compound & case & theory & remark & result \\
\hline
cerium-doped Zn₂SnO₄ (P₄₁₂₂) (Ce on 6.25% of Sn sites, 7.7 × 10²⁰ Ce atoms per cm³) & periodically doped with neutral impurities, r2SCAN cell parameters from before doping, excluding SOC & TASK on r2SCAN geometries & not checked against measurements & scattering potential of the dopant for conduction electrons (product of cell volume and r.m.s. matrix element, wave vector change 0.63 Å⁻¹, 1.11 eV from the band edge) 62 eV Å³ \\
InSb (F-43m) with Sn replacing 3.12% of the In atoms (4.5×10²⁰ cm⁻³) & without spin-orbit coupling, r2SCAN+rVV10 cell size and shape kept as before doping, periodically spaced neutral dopants & TASK on r2SCAN geometries & not checked against measurements & scattering potential of the dopant for conduction electrons (product of cell volume and r.m.s. matrix element, wave vector change 0.83 Å⁻¹, 0.74 eV from the band edge) 220 eV Å³ \\